Calculated properties

wurtzite GaAs [P63mc] by PBEsol => max. Γ phonon freq. (computed cell) 263.9 cm⁻¹
B2 ScAg [Pm-3m] by PBEsol => max. Γ phonon freq. (computed cell) 196.1 cm⁻¹, Hill-averaged Poisson ratio 0.336, aggregate compressional wave velocity VP 4.572 km/s, vt (polycrystal) 2.273 km/s, Debye temperature ΘD from the average sound velocity 282.8 K
tetragonal Fe2AlGaGe2 [P4mm] by SevenNet-l3i5 (machine-learned potential) => max. Γ phonon freq. (computed cell) 284.1 cm⁻¹, mixing enthalpy with respect to P4/nmm FeAlGe and P4/nmm FeGaGe -2.281 meV/atom
monoclinic PbSnSeTe [P21/m] by PET-MAD-S 1.6 (machine-learned potential) => max. Γ phonon freq. (computed cell) 122.9 cm⁻¹
rhombohedral MnHfBr6 [R-3], lattice parameters set to MnPtBr6 values by PET-OMat-S (machine-learned potential) => max. Γ phonon freq. (computed cell) 222.6 cm⁻¹
monoclinic Hg2Te2SeS3 [Cm] by rVV10 => max. Γ phonon freq. (computed cell) 305.9 cm⁻¹
monoclinic CaTlInBr4 [Cm] by HSE06 => max. Γ phonon freq. (computed cell) 199.7 cm⁻¹, mixing enthalpy with respect to C2/m CaTl2Br4 and C2/m CaIn2Br4 1.488 meV/atom
AlB2AsPSb [Cm] by HSE06 => max. Γ phonon freq. (computed cell) 702.2 cm⁻¹, mixing enthalpy with respect to P3m1 AlB2P2Sb and P3m1 AlB2As2Sb 1.109 meV/atom
monoclinic HfZr5Ga3O3 [Cm] by MACE-MPA-0 (machine-learned potential) (remark: doubtful: it relaxed to a cell whose proportions differ from the given one's by over 8%) => max. Γ phonon freq. (computed cell) 368.6 cm⁻¹, mixing enthalpy with respect to R3m Hf2GaO and R3m Zr2GaO -4.125 meV/atom
tetragonal Ca2TiPtO6 [I4/m] by PBEsol => max. Γ phonon freq. (computed cell) 810.8 cm⁻¹
rhombohedral AuAlS2 [R-3m] by PBEsol => max. Γ phonon freq. (computed cell) 472.5 cm⁻¹
monoclinic K3Al2GaSb3H3 [Cm] by r2SCAN => max. Γ phonon freq. (computed cell) 1603 cm⁻¹, mixing enthalpy with respect to R3m KAlSbH and R3m KGaSbH 1.595 meV/atom
orthorhombic Nb2MoCN2 [Amm2] by PET-MAD-S 1.6 (machine-learned potential) => max. Γ phonon freq. (computed cell) 676.9 cm⁻¹
cubic CaGeO3 perovskite [Pm-3m] by r2SCAN => max. Γ phonon freq. (computed cell) 899.1 cm⁻¹
rhombohedral TeSe7O18 [R3] by rVV10 => max. Γ phonon freq. (computed cell) 780.9 cm⁻¹, mixing enthalpy with respect to R-3 Te4O9 and R-3 Se4O9 -34.79 meV/atom
monoclinic Zr2AsPTeSe [Cm] by PBEsol => max. Γ phonon freq. (computed cell) 322.3 cm⁻¹, mixing enthalpy with respect to Imm2 Zr2As2TeSe and Imm2 Zr2P2TeSe 0.042 meV/atom
orthorhombic LaCuAl3 [Fmm2] by MACE-MPA-0 (machine-learned potential) => max. Γ phonon freq. (computed cell) 320.3 cm⁻¹
tetragonal BaClBr [P4/nmm] by r2SCAN => max. Γ phonon freq. (computed cell) 166.4 cm⁻¹
monoclinic Ba2Mg4Se5S [C2] by HSE06 => max. Γ phonon freq. (computed cell) 298.4 cm⁻¹, mixing enthalpy with respect to Immm BaMg2S3 and Immm BaMg2Se3 0.702 meV/atom
cubic LiVCoAl [F-43m] by PET-OMat-S+D3(BJ) (machine-learned potential) => max. Γ phonon freq. (computed cell) 550.2 cm⁻¹
monoclinic ordered KI1.5Br0.5 [C2/m] by PET-OMAD-S (machine-learned potential) => max. Γ phonon freq. (computed cell) 171.3 cm⁻¹
triclinic CuHg2GaSe2S2 [P1] by r2SCAN => max. Γ phonon freq. (computed cell) 328.3 cm⁻¹, mixing enthalpy with respect to I-4 CuHg2GaSe4 and I-4 CuHg2GaS4 2.417 meV/atom
monoclinic Ba3SrAsSe2I [Pm] by HSE06 => max. Γ phonon freq. (computed cell) 148.3 cm⁻¹, mixing enthalpy with respect to P2/m Ba4AsSe2I and P2/m Sr4AsSe2I 10.54 meV/atom
tetragonal Sc2HgAl [P4/mmm] by PET-OMAD-S (machine-learned potential) => max. Γ phonon freq. (computed cell) 289.2 cm⁻¹